Simulation summary

GGA-PBE run on PbSe₂Sn in R-3m, rhombohedral finished: formation energy from the elements = -0.50 eV/atom
WC run on HfO₈Si₂Sn in I-4m2, tetragonal finished: formation energy from the elements = -2.76 eV/atom
LDA run on Al₂As₂GaSb in P3m1, trigonal finished: formation energy from the elements = -0.27 eV/atom
GGA-PBE run on CuPt in Amm2, orthorhombic (remark: doubtful: it includes the strain energy of another functional's geometry) finished: formation energy from the elements = 0.06 eV/atom
PET-MAD-S 1.6 (machine-learned potential) run on MgPb2Zn3S6 in P4/mmm finished: formation energy from the elements = -0.70 eV/atom
GGA-PBEsol run on InO₂W in R-3m, rhombohedral finished: formation energy from the elements = -1.19 eV/atom
GGA-PBE run on In₂Li in P-3m1, trigonal finished: formation energy from the elements = -0.16 eV/atom
r²SCAN run on BrCsHTl in P4mm, tetragonal (remark: doubtful: it includes the strain energy of another functional's geometry) finished: formation energy from the elements = -0.74 eV/atom